With DFT-r2SCAN, we obtain for the N-vacancy pair (N$_{O}$–V$_{La}$) in hexagonal La$_{2}$O$_{3}$ (P-3m1, no. 164) (charge +2, at a 4-fold site of O, C1 symmetry, atom: the defect's N, with 2 O and 1 La as neighbours) an ω$_{E}$ (stiffest axis, all other atoms clamped) of 1035 cm-1, a second-highest vibrational wavenumber from the single-atom partial Hessian (all other atoms frozen) of 958 cm-1 and a lowest vibrational wavenumber from the single-atom partial Hessian (all other atoms frozen) of 179 cm-1.
Calculations on the Si-Ti pair (Si$_{C}$–Ti$_{Si}$) in 4H-SiC (P6$_{3}$mc, no. 186) (4H polytype, charge 0, C3v symmetry, atom: the defect's Si, with 3 Si and 1 Ti as neighbours) with HSE06 at r2SCAN's lattice yield an ω$_{E}$ (stiffest axis, all other atoms clamped) of 475 cm-1.